At the HSE06-D3(BJ)//r2SCAN+rVV10 level, dichlorobis(cyclopentadienyl)hafnium adsorbed on a full inhibitor layer of acetic acid (bound by AcOH + OH* → C2H3O2* + H2O; 3.4 per nm²), less one molecule per cell, on amorphous SiO2 with 4.1×10¹⁴ OH/cm² (1.45 nm² cell) (remark: not checked against measurements; one patch of a glass that a learned potential made; the slab has a lower form) shows an energy change on adsorption of the intact molecule (negative if bound) of -1.09 eV.
At the rev-vdW-DF2//r2SCAN+rVV10 level, MoCl5 adsorbed on a full inhibitor layer of HCOOH (bound by HCOOH + NH2* → CHO2* + NH3; 4.3 per nm²), less one molecule per cell, on amorphous Si3N4 with 4.3 NH2 and 4.3 NH per nm² (1.16 nm² cell) (remark: not checked against measurements; one patch of a glass that a learned potential made; the slab has a lower form) shows an energy change on adsorption of the intact molecule (negative if bound) of -1.12 eV.